First-principles data

Crystal  Symmetry  System  Theory  Energy in PBEsol above the lower structure in its try's report [meV per atom]
Bi1 Rh1 Tb1  No. 186  compare: structure  PBEsol against the same structure  56
cotunnite-type ZrO2  Pnma  compare: structure  PBEsol against the same structure  68
lithium metagermanate (Li2GeO3)  No. 36  compare: structure  PBEsol against the same structure  25
strontium metatantalate (SrTa2O6)  No. 123  compare: structure  PBEsol against the same structure  20